Relaxed structures from a DFT study of interstitial C near the interface of amorphous Al2O3 on amorphous InGaZn4O7

They can include metastable forms and reference structures, such as a clean host or a free molecule. Learned potentials proposed many of the starting structures, and made any amorphous part.

A periodic cell (Al52CGa11In11O155Zn44, charge +2), relaxed in r2SCAN:
274
Lattice="11 0 0 0 11 0 0 0 25.5228" pbc="T T T"
Zn 0.471 1.106 0.019
Al 3.729 1.415 0.039
O 2.329 0.385 0.124
Zn 3.535 4.44 0.121
O 5.616 4.001 0.167
Al 10.524 4.434 0.322
Zn 2.281 7.061 0.412
Zn 5.139 8.516 0.363
Ga 6.754 0.36 0.509
In 7.298 5.518 0.518
C 9.647 7.162 0.499
O 7.219 9.569 0.528
O 3.311 8.867 0.781
Zn 10.721 8.771 0.878
Zn 8.667 2.222 1.411
O 3.008 5.67 1.458
O 6.103 7.12 1.459
O 4.082 1.932 1.704
O 9.06 6.6 1.736
O 10.47 1.516 1.805
O 6.959 1.254 2.12
O 7.829 3.939 2.138
O 10.919 4.405 2.087
O 1.105 7.695 2.087
In 7.815 8.344 2.107
In 5.793 3.12 2.309
Zn 4.49 6.494 2.441
Zn 1.341 5.713 2.617
Zn 2.588 8.964 2.679
O 9.706 9.319 2.738
Zn 10.838 10.964 2.866
Ga 3.142 0.961 3.012
Zn 0.443 2.727 3.092
O 1.771 10.682 3.064
O 4.983 4.844 3.302
In 9.13 4.714 3.591
Zn 10.748 7.807 3.612
O 7.079 9.482 3.619
O 3.926 7.908 3.66
O 2.256 2.429 3.775
O 4.486 10.983 3.807
Zn 6.379 0.613 3.895
O 5.617 2.495 4.396
O 2.141 5.459 4.417
O 10.347 6.114 4.516
Zn 5.38 8.93 4.501
Ga 8.706 9.979 4.564
O 10.311 3.235 4.701
In 3.525 3.821 4.659
O 10.304 0.063 4.79
Zn 5.834 5.721 4.82
O 1.055 8.372 4.966
Zn 2.724 7.285 5.118
O 7.755 5.2 5.188
Zn 1.062 10.305 5.327
O 7.723 0.346 5.374
O 9.119 8.367 5.365
O 6.292 7.387 5.639
Zn 4.325 0.478 5.709
In 0.525 4.78 5.67
Zn 9.509 1.588 5.89
Ga 8.045 6.933 5.979
O 4.761 4.64 6.083
O 2.493 0.241 6.224
In 6.473 3.199 6.226
O 5.147 9.771 6.213
O 1.955 3.577 6.648
In 10.777 7.936 6.68
O 3.306 7.755 6.889
O 5.426 1.441 7.046
Zn 6.685 10.806 6.971
Zn 1.593 1.666 7.054
O 8.232 2.458 7.114
O 0.598 6.114 7.365
Zn 5.354 8.204 7.352
O 0.737 9.573 7.432
Zn 2.795 9.597 7.484
O 10.753 1.523 7.557
O 8.903 7.092 7.658
Zn 4.703 5.112 7.971
O 6.255 4.003 8.236
Zn 2.371 6.768 8.229
O 6.798 9.558 8.439
Zn 9.744 2.896 8.528
Ga 2.012 3.84 8.527
Zn 4.268 1.186 8.596
O 5.622 6.733 8.568
Zn 0.062 10.908 8.661
Zn 7.038 2.33 8.811
O 2.596 2.126 8.904
Zn 10.265 5.733 8.929
O 3.886 10.294 8.933
Zn 7.228 5.558 9.033
O 3.144 5.139 9.124
O 8.809 4.498 9.309
In 8.403 8.524 9.297
O 0.416 4.027 9.39
O 9.553 10.198 9.7
O 2.28 7.797 9.793
O 5.726 1.385 9.946
O 8.603 2.063 10.064
Zn 5.705 10.222 10.091
O 10.384 7.191 10.206
O 1.186 0.004 10.262
Zn 5.509 7.284 10.423
O 7.522 7.042 10.453
In 2.848 9.622 10.709
Ga 8.573 0.397 10.837
In 2.161 1.723 11.01
Ga 1.033 7.303 11.026
Ga 8.444 3.685 11.116
Zn 3.448 5.129 11.248
O 6.613 3.944 11.289
O 4.755 8.842 11.258
O 7.237 10.28 11.295
Ga 5.424 2.497 11.38
Zn 0.422 4.411 11.37
Zn 10.815 10.057 11.448
O 3.72 3.211 11.512
O 3.507 0.328 11.803
O 9.618 4.956 11.827
Zn 8.972 6.938 11.784
O 1.681 5.811 12.007
O 4.925 6.148 11.958
O 1.185 8.831 12.038
O 9.756 0.448 12.225
O 0.713 2.682 12.16
O 9.399 8.653 12.638
Zn 6.46 5.309 12.766
O 8.426 2.661 12.859
Zn 4.717 7.847 13.007
Zn 7.744 9.585 13.035
O 5.646 1.628 13.098
Ga 10.167 2.022 13.16
Al 4.132 0.541 13.411
O 7.989 6.233 13.605
Zn 0.001 8.588 13.694
Zn 9.653 5.28 13.798
O 2.983 7.543 13.878
Zn 4.276 3.297 14.031
Al 1.973 6.091 14.034
Ga 7.088 2.44 14.105
O 6.329 8.324 14.103
Zn 1.561 2.682 14.163
O 2.671 4.441 14.216
O 0.187 6.665 14.218
O 3.197 1.681 14.265
O 6.145 4.084 14.315
O 4.209 9.985 14.326
O 0.209 1.244 14.409
O 10.46 3.701 14.394
O 7.183 10.647 14.591
O 1.213 9.625 14.841
Al 2.835 8.928 14.949
Al 7.552 7.31 14.971
Al 5.768 9.764 15.247
Al 0.342 0.001 15.559
O 7.766 1.907 15.748
O 9.034 7.816 15.833
O 9.679 10.427 15.938
Al 8.101 0.201 15.961
Al 5.845 4.779 16.049
O 4.298 5.702 16.001
O 1.779 6.027 15.994
O 4.538 3.261 16.136
Al 10.694 3.761 16.117
Al 2.917 4.439 16.143
Al 0.128 6.718 16.053
O 6.796 6.37 16.232
O 1.438 3.263 16.257
O 5.282 0.167 16.539
O 10.044 5.411 16.573
O 3.147 8.415 16.599
O 6.351 8.91 16.698
O 7.333 4.147 16.978
Al 9.697 8.977 16.958
O 0.86 0.533 17.076
Al 4.782 1.793 17.077
O 0.291 8.197 17.073
O 9.797 2.849 17.258
Al 3.439 6.509 17.387
Al 1.551 2.01 17.537
Al 7.901 2.528 17.535
Al 8.465 5.39 17.511
O 7.693 0.059 17.713
Al 6.35 7.468 17.798
Al 1.878 8.656 17.84
O 3.232 1.564 17.93
O 3.005 4.734 17.935
Al 6.037 10.258 17.961
O 6.092 2.34 18.202
O 4.951 6.559 18.422
O 7.707 6.611 18.571
O 2.372 7.2 18.643
O 9.434 9.46 18.654
O 2.197 10.044 18.843
O 1.022 2.957 18.937
O 8.724 1.922 19.132
Al 10.129 3.097 19.119
O 9.1 4.591 19.079
O 5.893 8.834 19.071
Al 8.897 0.16 19.231
Al 3.29 0.368 19.228
O 5.043 0.143 19.305
Al 2.399 4.202 19.475
Al 5.648 3.103 19.708
Al 9.96 8.516 20.036
O 3.837 3.128 20.135
O 6.351 4.697 20.059
O 1.045 5.313 20.115
Al 8.108 5.636 20.127
Al 5.073 5.924 20.061
O 0.682 8.419 20.12
O 10.678 0.282 20.275
Al 1.95 6.977 20.352
O 9.287 7.006 20.443
Al 1.172 10.145 20.411
O 7.709 10.808 20.547
Al 4.925 8.666 20.553
O 3.454 5.611 20.673
Al 6.053 0.335 20.819
O 2.449 0.449 20.792
O 10.466 3.066 20.99
O 3.202 8.37 21.019
O 5.818 2.053 21.136
O 5.698 7.162 21.171
Al 0.458 4.427 21.492
O 9.526 9.236 21.612
Al 10.713 1.452 21.671
O 5.234 10 21.661
Al 4.202 2.611 21.843
O 8.294 5.549 21.997
O 2.045 3.852 22.183
O 1.722 6.677 22.219
Al 8.98 7.291 22.154
Al 8.366 10.464 22.207
O 1.013 9.999 22.336
O 9.217 1.1 22.541
Al 3.144 5.386 22.543
Al 2.349 0.31 22.568
O 4.561 4.093 22.809
O 7.531 7.994 22.823
Al 2.82 8.117 22.788
O 3.932 1.164 22.851
O 6.825 0.28 23.011
O 1.056 1.572 22.968
O 10.637 4.889 23.02
Al 5.862 7.231 23.002
O 4.072 6.875 23.231
O 10.379 7.567 23.235
O 7.419 3.321 23.294
Al 8.833 4.532 23.298
Al 10.612 9.352 23.31
Al 5.08 10.563 23.397
Al 7.866 1.635 23.545
O 3.257 9.85 23.533
Al 0.644 6.413 23.732
Al 1.605 3.251 23.857
Al 5.946 4.196 23.878
O 8.961 9.888 23.894
O 6.431 5.86 24.047
O 5.758 8.837 24.109
O 2.017 5.188 24.292
O 1.749 7.964 24.352
Al 7.697 8.783 24.423
O 3.068 2.825 24.796
O 0.366 9.991 25.037
O 5.134 0.389 25.121
O 0.335 3.054 25.111
O 8.902 4.407 25.105
Al 2.225 9.691 25.063
O 8.523 7.259 25.203
O 8.041 1.43 25.266
O 10.687 6.224 25.512

A periodic cell (Al52CGa11In11O155Zn44, charge +2), relaxed in r2SCAN:
274
Lattice="11 0 0 0 11 0 0 0 25.5228" pbc="T T T"
O 8.787 7.09 0.012
O 2.355 0.439 0.131
Zn 0.51 1.148 0.112
Al 3.739 1.476 0.072
Zn 3.559 4.466 0.113
C 10.008 7.226 0.126
O 5.596 3.962 0.227
Zn 5.054 8.47 0.24
Al 10.528 4.396 0.345
Zn 2.219 7.099 0.412
O 7.275 9.624 0.409
Ga 6.712 0.385 0.548
In 7.308 5.474 0.714
O 3.26 8.877 0.795
Zn 10.803 8.773 1.025
O 5.965 7.183 1.318
O 2.978 5.695 1.422
Zn 8.653 2.146 1.511
O 4.033 1.952 1.744
O 10.48 1.519 1.841
In 7.742 8.325 2.038
O 10.86 4.473 2.108
O 6.891 1.214 2.161
O 7.793 3.772 2.171
O 1.083 7.646 2.178
In 5.744 3.102 2.368
Zn 4.486 6.503 2.413
O 8.309 6.396 2.472
Zn 1.365 5.685 2.607
O 9.714 9.235 2.629
Zn 2.577 8.954 2.738
Zn 10.791 10.925 2.872
Ga 3.076 0.965 3.033
O 1.724 10.666 3.033
Zn 0.374 2.77 3.138
O 4.93 4.859 3.313
In 8.959 4.763 3.645
O 7.067 9.547 3.556
Zn 10.623 7.755 3.713
O 3.917 7.882 3.683
O 2.193 2.438 3.788
O 4.409 10.96 3.804
Zn 6.292 0.593 3.916
O 5.506 2.487 4.435
O 2.025 5.45 4.439
Zn 5.416 8.89 4.483
Ga 8.61 10.006 4.604
O 10.234 3.273 4.704
In 3.468 3.822 4.694
O 10.236 0.057 4.764
Zn 5.798 5.737 4.832
O 10.071 6.173 4.858
O 1.012 8.348 4.973
Zn 2.688 7.269 5.125
O 7.625 5.012 5.326
O 7.66 0.393 5.384
O 9.107 8.457 5.416
Zn 0.983 10.283 5.365
O 6.403 7.381 5.581
Zn 4.298 0.458 5.712
In 0.438 4.772 5.721
Zn 9.46 1.595 5.891
Ga 8.169 6.83 5.88
O 4.695 4.676 6.096
O 2.458 0.217 6.206
In 6.456 3.228 6.231
O 5.164 9.753 6.186
O 1.913 3.569 6.642
In 10.767 7.914 6.714
O 3.315 7.752 6.876
O 5.391 1.442 7.043
Zn 1.583 1.653 7.049
Zn 6.655 10.831 6.994
O 8.201 2.427 7.15
Zn 5.404 8.175 7.295
O 0.627 6.106 7.41
O 0.73 9.566 7.435
O 10.736 1.507 7.535
Zn 2.802 9.587 7.476
O 8.911 7.05 7.641
Zn 4.684 5.109 7.983
Zn 2.393 6.77 8.229
O 6.223 3.991 8.254
O 6.792 9.566 8.442
Zn 9.725 2.875 8.524
Ga 1.993 3.842 8.517
O 5.623 6.732 8.545
Zn 4.255 1.192 8.597
Zn 0.049 10.906 8.656
Zn 7.021 2.318 8.813
O 2.58 2.126 8.889
Zn 10.26 5.719 8.933
O 3.878 10.3 8.928
Zn 7.23 5.559 8.981
O 3.127 5.128 9.139
In 8.405 8.507 9.239
O 8.795 4.491 9.301
O 0.397 4 9.385
O 9.539 10.185 9.697
O 2.302 7.793 9.797
O 5.716 1.374 9.949
O 8.6 2.057 10.072
Zn 5.71 10.22 10.088
O 10.399 7.187 10.197
O 1.183 10.998 10.25
O 7.528 7.047 10.426
Zn 5.516 7.287 10.399
In 2.853 9.624 10.705
Ga 8.57 0.39 10.841
In 2.163 1.716 10.989
Ga 1.047 7.299 11.017
Ga 8.442 3.686 11.104
Zn 3.46 5.113 11.241
O 4.763 8.839 11.249
O 6.615 3.926 11.308
O 7.213 10.318 11.328
Ga 5.425 2.486 11.382
Zn 0.421 4.412 11.352
Zn 10.811 10.042 11.425
O 3.722 3.196 11.502
O 3.499 0.328 11.815
O 9.617 4.961 11.806
Zn 8.976 6.945 11.752
O 4.935 6.144 11.936
O 1.687 5.804 12.003
O 1.189 8.828 12.029
O 0.731 2.688 12.143
O 9.771 0.444 12.216
O 9.4 8.651 12.621
Zn 6.463 5.309 12.755
O 8.454 2.671 12.871
Zn 4.722 7.838 12.987
Zn 7.748 9.572 13.029
O 5.654 1.634 13.114
Ga 10.192 2.021 13.136
Al 4.133 0.544 13.419
O 7.992 6.228 13.599
Zn 0.002 8.598 13.678
Zn 9.662 5.291 13.77
O 2.992 7.541 13.862
Zn 4.316 3.281 14.049
Al 1.983 6.087 13.993
Ga 7.112 2.445 14.104
Zn 1.594 2.713 14.128
O 6.32 8.294 14.114
O 2.74 4.46 14.197
O 0.198 6.678 14.192
O 3.213 1.683 14.292
O 6.178 4.092 14.324
O 4.213 9.981 14.316
O 0.243 1.268 14.388
O 10.524 3.74 14.358
O 7.196 10.605 14.601
O 1.222 9.626 14.831
Al 2.843 8.922 14.934
Al 7.567 7.303 14.964
Al 5.763 9.741 15.238
Al 0.371 0.023 15.532
O 7.779 1.889 15.753
O 9.036 7.864 15.79
O 9.712 10.458 15.93
Al 8.11 0.183 15.956
O 4.363 5.74 16.021
O 1.792 6.01 15.951
Al 0.16 6.713 16.02
Al 10.742 3.808 16.079
Al 2.953 4.484 16.125
Al 5.881 4.774 16.055
O 1.485 3.296 16.227
O 4.582 3.278 16.157
O 6.908 6.354 16.291
O 5.303 0.174 16.514
O 10.048 5.441 16.554
O 3.168 8.419 16.587
O 6.259 8.863 16.709
Al 9.739 8.987 16.912
O 0.896 0.549 17.048
O 7.345 4.136 16.978
Al 4.819 1.794 17.088
O 0.317 8.176 17.052
O 9.853 2.871 17.194
Al 3.533 6.525 17.429
Al 1.59 2.029 17.479
Al 7.964 2.549 17.508
Al 8.451 5.422 17.482
O 7.696 10.96 17.694
Al 1.896 8.645 17.816
O 3.252 1.571 17.917
O 3.053 4.763 17.923
Al 6.418 7.481 17.855
Al 6.019 10.228 17.927
O 6.143 2.315 18.229
O 5.026 6.573 18.482
O 7.792 6.644 18.634
O 2.437 7.223 18.649
O 9.481 9.399 18.619
O 2.132 10.036 18.833
O 1.069 2.956 18.893
O 8.815 1.861 19.026
Al 10.178 3.08 19.048
O 9.086 4.527 19.027
O 5.982 8.857 19.129
O 4.991 0.12 19.232
Al 8.91 0.101 19.172
Al 3.232 0.352 19.2
Al 2.444 4.187 19.442
Al 5.691 3.118 19.715
Al 9.964 8.331 19.945
O 3.883 3.147 20.123
O 6.408 4.697 20.081
O 1.132 5.309 20.088
Al 5.162 5.955 20.134
O 0.692 8.379 20.143
Al 8.188 5.569 20.155
O 10.609 0.227 20.344
Al 2.014 6.978 20.351
Al 1.115 10.11 20.424
O 9.502 6.773 20.504
O 7.722 10.928 20.519
Al 5.007 8.69 20.613
Al 6.041 0.358 20.665
O 3.539 5.643 20.709
O 2.394 0.431 20.774
O 10.512 3.072 20.912
O 3.275 8.393 21.043
O 5.838 2.036 21.142
O 5.79 7.199 21.259
Al 0.493 4.425 21.442
O 9.253 9.04 21.385
O 5.276 10.107 21.637
Al 10.738 1.493 21.654
Al 4.216 2.643 21.841
O 8.224 5.572 22.049
Al 8.6 10.536 22.042
O 2.093 3.837 22.143
O 1.782 6.689 22.192
Al 8.971 7.345 22.154
O 0.956 10.004 22.357
O 9.22 1.205 22.5
Al 2.319 0.326 22.55
Al 3.203 5.381 22.555
O 3.92 1.178 22.807
O 4.624 4.1 22.826
Al 2.877 8.122 22.8
O 1.058 1.601 22.949
O 10.653 4.869 22.972
Al 5.93 7.203 23.116
O 7.595 7.936 23.104
O 6.992 0.046 23.236
O 10.412 7.559 23.234
Al 8.809 4.553 23.333
O 4.114 6.875 23.286
O 7.432 3.273 23.362
Al 5.008 10.632 23.366
Al 10.798 9.29 23.549
O 3.221 9.901 23.521
Al 7.921 1.587 23.618
Al 0.705 6.364 23.631
O 9.157 9.932 23.732
Al 1.633 3.265 23.833
Al 5.975 4.174 23.961
O 5.634 8.943 24.019
Al 7.503 9.36 24.144
O 2.085 5.185 24.211
O 6.477 5.828 24.177
O 1.734 8.015 24.309
O 3.097 2.851 24.77
O 5.131 0.478 25.089
O 0.39 3.071 25.125
O 8.926 4.444 25.137
Al 2.256 9.75 25.096
O 0.42 10.022 25.158
O 8.081 1.401 25.333
O 10.878 6.165 25.416

A periodic cell (Al52CGa11In11O155Zn44, charge +1, net moment 1 μB), relaxed in r2SCAN:
274
Lattice="11 0 0 0 11 0 0 0 25.5228" pbc="T T T"
Al 3.763 1.483 0.126
O 2.389 0.447 0.222
Zn 4.138 4.394 0.289
O 8.908 8.122 0.319
Zn 5.228 8.752 0.432
Ga 6.688 0.55 0.506
Al 10.808 4.36 0.468
O 6.995 9.753 0.605
O 5.937 4.15 0.701
O 3.322 8.816 0.686
In 7.571 5.429 0.909
Zn 10.492 7.394 0.977
Zn 8.748 2.285 1.337
O 3.21 5.76 1.272
O 6.143 7.222 1.357
O 10.532 1.517 1.785
O 4.148 1.964 1.773
O 7.003 1.29 2.136
O 0.125 4.414 2.211
O 0.966 7.535 2.231
In 7.88 8.377 2.15
O 7.992 3.761 2.411
O 8.812 6.428 2.372
Zn 4.656 6.513 2.408
Zn 1.634 5.682 2.486
In 5.899 3.139 2.559
Zn 2.507 8.822 2.555
Zn 10.812 10.871 2.751
Ga 3.173 0.925 3.01
O 9.69 9.285 3.048
O 1.802 10.607 3.034
Zn 0.453 2.693 3.188
O 4.961 4.905 3.448
O 3.92 7.901 3.608
O 7.097 9.478 3.691
Zn 6.474 0.464 3.815
O 2.289 2.368 3.834
In 9.138 4.804 3.763
Zn 10.756 7.762 3.765
O 4.541 10.945 3.766
O 2.106 5.47 4.429
O 5.508 2.439 4.543
Zn 5.357 8.949 4.478
In 3.514 3.815 4.748
Ga 8.815 9.99 4.65
O 10.433 0.175 4.781
O 10.39 3.348 4.79
Zn 5.821 5.788 4.956
O 10.082 6.324 5.02
O 1.127 8.417 5.018
Zn 2.779 7.278 5.101
Zn 1.236 10.388 5.097
O 7.686 5.057 5.349
O 7.785 0.392 5.351
Zn 4.471 0.621 5.645
O 6.485 7.423 5.636
In 0.548 4.863 5.756
Zn 9.574 1.595 5.897
O 9.096 8.642 5.879
Ga 8.256 6.881 5.989
O 2.607 0.281 6.157
In 6.564 3.265 6.241
O 4.75 4.65 6.17
O 5.121 9.793 6.212
O 1.981 3.578 6.662
In 10.917 8.027 6.754
O 3.425 7.702 6.859
Zn 6.75 10.781 6.916
Zn 1.625 1.643 6.996
O 5.554 1.443 7.119
O 8.311 2.447 7.129
Zn 5.491 8.177 7.294
Zn 3.007 9.617 7.341
O 0.702 6.174 7.447
O 10.825 1.497 7.59
O 0.991 9.501 7.632
O 8.858 6.885 7.791
Zn 4.772 5.086 8.049
O 6.343 4.006 8.272
Zn 2.49 6.807 8.251
O 6.834 9.553 8.411
Zn 9.774 2.863 8.527
Ga 2.06 3.819 8.529
Zn 4.306 1.162 8.574
O 5.672 6.737 8.569
Zn 0.147 10.879 8.652
Zn 7.046 2.267 8.768
O 2.656 2.113 8.925
Zn 7.369 5.614 8.893
Zn 10.313 5.712 8.925
O 3.948 10.277 8.939
O 3.19 5.101 9.164
In 8.428 8.492 9.226
O 8.867 4.453 9.339
O 0.467 3.999 9.395
O 9.601 10.148 9.682
O 2.447 7.682 9.908
O 5.744 1.354 9.958
O 8.614 2.014 10.052
Zn 5.735 10.193 10.056
O 10.458 7.144 10.235
O 1.227 10.989 10.288
Zn 5.558 7.276 10.414
O 7.562 7.045 10.452
In 2.887 9.6 10.671
Ga 8.599 0.347 10.803
In 2.199 1.704 11.001
Ga 1.097 7.256 11.041
Ga 8.443 3.656 11.073
Zn 3.473 5.114 11.208
O 6.624 3.89 11.325
O 4.799 8.832 11.275
O 7.249 10.262 11.283
Ga 5.452 2.447 11.38
Zn 0.42 4.374 11.351
Zn 10.854 10.029 11.409
O 3.76 3.192 11.62
Zn 9.014 6.903 11.738
O 3.513 0.296 11.822
O 9.62 4.914 11.826
O 4.939 6.123 11.941
O 1.694 5.75 12.033
O 1.195 8.8 12.035
O 9.769 0.388 12.21
O 0.734 2.643 12.158
Zn 6.467 5.282 12.736
O 9.363 8.586 12.671
O 8.428 2.606 12.845
Zn 4.698 7.806 12.977
Zn 7.73 9.548 13.006
O 5.643 1.579 13.112
Ga 10.167 1.974 13.122
Al 4.131 0.495 13.426
O 7.972 6.165 13.621
Zn 10.993 8.537 13.647
Zn 9.641 5.235 13.767
Zn 4.25 3.268 13.893
O 2.972 7.488 13.865
Al 1.953 6.04 13.974
Ga 7.078 2.421 14.071
Zn 1.565 2.623 14.121
O 6.282 8.233 14.148
O 2.672 4.404 14.2
O 0.173 6.615 14.188
O 3.205 1.63 14.306
O 10.455 3.654 14.349
O 6.126 4.053 14.3
O 4.188 9.932 14.336
O 0.192 1.198 14.396
O 7.144 10.565 14.582
O 1.191 9.555 14.825
Al 2.817 8.868 14.93
Al 7.548 7.25 14.956
Al 5.742 9.679 15.248
Al 0.3 10.925 15.506
O 7.694 1.854 15.729
O 9.024 7.748 15.819
Al 8.059 0.154 15.929
O 9.634 10.375 15.913
Al 5.81 4.702 16.022
O 4.318 5.69 15.985
O 1.764 5.98 15.966
Al 0.104 6.659 16.01
O 4.507 3.236 16.108
Al 10.659 3.701 16.065
Al 2.91 4.406 16.077
O 1.415 3.213 16.198
O 6.888 6.297 16.302
O 5.237 0.112 16.544
O 10.001 5.354 16.523
O 3.129 8.35 16.587
O 6.345 8.871 16.724
Al 9.675 8.921 16.921
O 0.82 0.423 17.034
Al 4.728 1.75 17.017
O 7.263 4.071 16.991
O 0.263 8.135 17.042
O 9.756 2.759 17.177
Al 1.514 1.91 17.411
Al 8.364 5.391 17.383
Al 3.427 6.476 17.352
Al 7.862 2.455 17.514
O 7.642 0.05 17.686
Al 6.356 7.461 17.831
Al 1.837 8.594 17.812
O 3.182 1.511 17.882
O 2.983 4.699 17.873
Al 5.989 10.251 17.979
O 5.996 2.315 18.202
O 4.975 6.499 18.414
O 7.757 6.621 18.631
O 2.341 7.137 18.617
O 9.32 9.346 18.61
O 0.954 2.857 18.796
O 2.154 9.988 18.797
Al 10.107 3.014 19.035
O 9.076 4.503 18.953
O 8.728 1.852 19.087
O 5.826 8.811 19.073
Al 8.821 0.082 19.192
Al 3.209 0.33 19.208
O 4.964 0.121 19.345
Al 2.249 4.061 19.293
Al 5.413 3.092 19.645
Al 8.374 5.656 20.027
O 0.584 8.355 20.02
Al 9.845 8.375 19.989
O 3.641 3.13 20.061
O 1.092 5.156 20.136
Al 5.034 6.047 20.099
O 10.538 0.057 20.338
O 6.135 4.644 20.291
Al 1.899 6.909 20.32
Al 1.132 10.016 20.385
O 9.659 6.729 20.541
Al 4.818 8.795 20.538
O 7.594 10.884 20.473
O 2.317 0.387 20.749
O 3.444 5.8 20.717
Al 5.982 0.444 20.896
O 10.519 2.963 20.896
O 3.1 8.469 20.953
O 5.679 2.175 21.125
O 5.654 7.316 21.255
O 8.829 8.866 21.387
Al 0.487 4.28 21.53
Al 10.655 1.36 21.639
O 5.14 10.072 21.673
Al 3.942 2.763 21.843
O 7.974 5.56 21.778
Al 8.314 10.473 22.091
O 2.12 3.7 22.236
Al 6.439 4.505 22.221
O 1.634 6.72 22.163
Al 8.972 7.223 22.152
O 1.024 9.693 22.301
O 9.13 1.081 22.439
Al 2.287 0.304 22.537
O 4.652 4.279 22.523
Al 3.189 5.528 22.507
Al 2.502 8.351 22.683
O 3.817 1.244 22.763
O 6.744 0.401 22.874
O 0.908 1.345 22.912
O 10.559 4.903 22.948
O 7.629 3.425 23.09
Al 5.62 7.462 23.051
O 3.902 7.123 23.314
O 10.315 7.559 23.263
Al 5.012 10.685 23.386
Al 7.834 1.704 23.453
O 3.186 9.954 23.549
O 7.702 7.416 23.553
Al 10.734 9.276 23.636
Al 8.908 4.585 23.676
O 6.255 5.801 23.68
Al 0.63 6.399 23.715
O 8.952 9.841 23.684
Al 1.921 3.488 24.035
O 5.871 8.977 24
O 2.239 5.28 24.104
C 7.514 6.131 24.108
O 1.601 8.06 24.315
Al 7.846 8.939 24.712
O 3.392 2.962 24.817
O 0.39 10.142 25.041
O 5.108 0.493 25.059
O 0.647 3.069 25.144
Al 2.179 9.758 25.136
O 8.012 1.484 25.171
Zn 2.84 6.919 25.325
O 9.144 4.143 25.407
O 0.161 5.968 25.405
Zn 0.495 1.104 25.488
